Q: What does r2SCAN-L give for the (100) surface plane of orthorhombic HfNb2IrO8 in Cmmm, no. 65 (10.2 Å slab) (remark: doubtful: it includes the strain energy of another functional's geometry)?
A: The surface energy per unit area is 1.72 J m-2.

Q: What does HSE06 give for the (100) surface of Fe8Pt in I4/mmm (8.6 Å film) (remark: doubtful: it includes the strain energy of another functional's geometry)?
A: The surface energy per unit area is 1.97 J m-2.

Task: estimate the SOGGA result for the (11-20) surface plane of rhombohedral AgCuZn2 in R-3m, no. 166 (8.2 Å slab) (remark: doubtful: it includes the strain energy of another functional's geometry).
Answer: surface energy per unit area 1.35 J m-2

Task: estimate the vdW-DF2 result for the (110) surface of TiVCrMn in P4mm (10.2 Å film) (remark: doubtful: it includes the strain energy of another functional's geometry).
Answer: surface energy per unit area 2.39 J m-2

Q: What does HSE06 give for the (110) surface plane of tetragonal Au2GaSb in I-42d, no. 122 (8.0 Å slab) (remark: doubtful: it includes the strain energy of another functional's geometry)?
A: The surface energy per unit area is 0.42 J m-2.

Task: estimate the r2SCAN result for the (10-10) surface plane of hexagonal Sc2S in P6_3/mmc, no. 194 (5.9 Å slab).
Answer: surface energy per unit area 1.14 J m-2

Task: estimate the HSE06 result for the (110) surface plane of tetragonal Y5P4S in I4/m, no. 87 (12.5 Å slab) (remark: doubtful: it includes the strain energy of another functional's geometry).
Answer: surface energy per unit area 1.33 J m-2

Task: estimate the r2SCAN result for the (100) surface plane of monoclinic FePd6Zn5 in C2/m, no. 12 (19.6 Å slab).
Answer: surface energy per unit area 1.34 J m-2